formula  case  method  remark  result
dissociation of gaseous S(OH) into S and OH  -  r²SCAN-D4//ωB97X-D3(BJ)  not checked against measurements  bond dissociation energy (BDE) at 0 K 3.31 eV
amorphous Al2O3 with 7.2 OH/nm²  reaction O-H* + Mo(MeCp)(CO)2(NO) → O-Mo(CO)2(NO)* + MeCpH (Mo(MeCp)(CO)2(NO) = dicarbonyl(methylcyclopentadienyl)(nitrosyl)molybdenum), 1.11 nm² periodic slab, gas held at 10 Pa  transition-state theory on rev-vdW-DF2//r²SCAN+rVV10  this method missed its lab check on sticking probabilities; a higher saddle may lie on the way; crowded by its periodic images; one patch of a glass that a learned potential made; the slab has a lower form; with estimated vibrations  lg(r_net / s⁻¹) per site, competing pathways excluded, T = 150 °C -6.1; lg(r_net / s⁻¹) per site, competing pathways excluded, T = 250 °C -5.0; lg(r_net / s⁻¹) per site, competing pathways excluded, T = 350 °C -4.5; lg(r_net / s⁻¹) per site, competing pathways excluded, T = 450 °C -4.1
isolated slab with 6 metal-atom layers built from bulk antipolar Pbca Hf0.5Zr0.5O2 in the (010) orientation  indices based on a 10.0 × 5.2 × 5.1 Å unit cell, layered Hf/Zr ordering, bare surfaces  r²SCAN on r²SCAN+rVV10 geometries  not checked against measurements  surface energy γ (mean of both faces) 1.83 J/m2; relative energy ΔE referenced to monoclinic P21/c bulk 522.8 meV per cation; energy of the parent bulk crystal relative to the bulk monoclinic (P21/c) phase 40.9 meV per cation; magnitude of the vacuum-level step across the film 0.90 eV
low-density amorphous structure of InGaZnO4 at 4.75 grams per cubic centimetre  O atom (bonded to 1 In, 1 Ga and 1 Zn at 1.84 to 2.09 Å), sample 3, generated by quenching, no defect introduced  r²SCAN with semicore states  such values missed their lab check; a learned potential made the glass  C_Q(¹⁷O) 4.62 MHz
an extra F atom in amorphous Ta2N  in one cell, at the most stable site, with nearby atoms Ta 2.15, Ta 2.19, Ta 2.26 Å away, without zero-point energy  RPBE on rescaled r²SCAN geometries  not checked against measurements; a learned potential made the glass  dissolution energy per atom from gaseous F2 at the most stable site -2.78 eV
reaction CHNH* → CH* + NH* on Mo/Si-terminated tetragonal MoSi2(110)  -  optB88-vdW//rev-vdW-DF2  not checked against measurements  ΔrE for separately adsorbed species -1.05 eV
gas-phase reaction AlH2(SiH3) → AlH2 + SiH3  -  a collision-limit estimate on CCSD(T)//PBE0-D3(BJ)  not checked against measurements  log10(k∞,max/s⁻¹) at 200 °C -15.3; log10(k∞,max/s⁻¹) at 300 °C -9.8; log10(k∞,max/s⁻¹) at 400 °C -5.9
near-interface Si dangling-bond defect (two Ge neighbors, one Si neighbor) in HfO2/SiO2/strained Si0.75Ge0.25(001) (lattice-matched in plane to Si)  0.6 Å into the Si0.75Ge0.25 from interface 4, the lower (001) face of Si0.75Ge0.25 against SiO2, total charge 0, reaction: Si• + HF → Si-F + H  RPBE  one path at one site in one model; a route with other bond changes is lower; the released atom ends up bonded, not free; not checked against measurements  forward activation energy 1.49 eV; activation energy of the reverse reaction 1.54 eV